First-principles data

According to r²SCAN, MgZn4SeTe4 [No. 44] (+2.4% uniaxial strain along [001]) has a volume per atom of 28.5 Å³ per atom.